Simulation summary

Y₃NiGa₃Ge₂ [P-62m] / DFT (r2SCAN) / ε′(633 nm) 7.4 / imaginary relative permittivity (2nk) at 633 nm 19
C12H8O3S [P-1] / r²SCAN+rVV10 / crystal density 1.63 g/cm³
Cs3BiPa2O9 [P-3m1] / r²SCAN shifted to the HSE06 gap / calculated excess of the optical onset over the energy gap 0.16 eV / threshold energy for direct absorption of 10 per micrometer 2.85 eV / direct contribution to the absorption coefficient at 589 nm 0.00 per μm / ideal solar cell efficiency for a 0.5 μm thick absorber with direct absorption only 7.6 %
C₅H₉ErN₂O₈ [C222₁] / r²SCAN+rVV10 / c-axis hole effective mass 2.4 m_e / hole effective mass along the b axis 15 m_e / m*h,a 25 m_e
Cs₂CaMnI₆ [P-3m1] / r²SCAN+U+rVV10 / Mn-site μ_spin magnitude (incl. SOC) 4.63 μB
NiCu₃ [Cmmm] / DFT (r2SCAN) / ρλ figure of merit along the worst transport axis 8.94 ×10⁻¹⁶ Ω m²
KNBr [C2/m] / r²SCAN+rVV10 shifted to the HSE06 gap / RI at 589 nm (33° from the c axis) 1.55 / refractive index n along [010] at λ = 589 nm 1.56 / refractive index at 589 nm for light polarized at 34° to a 1.61
Y₂RhIrGa₄ [Amm2] / DFT (r2SCAN) / average volume per atom 18.2 Å³ per atom